Task: estimate the r²SCAN+rVV10 with HSE06 band edges result for Ti₂Se (100) on KI (100) (remark: this method failed a lab check: a barrier's change between two metals on one substrate).
Answer: electron injection barrier 0.67 eV and hole injection barrier 4.04 eV

Q: What does r²SCAN+rVV10 with HSE06 band edges give for Mn₃Ga (112) on Ag₄SiO₄ (110) (remark: this method failed a lab check: a barrier's change between two metals on one substrate)?
A: The electron injection barrier is 0.42 eV and the hole injection barrier is 1.37 eV.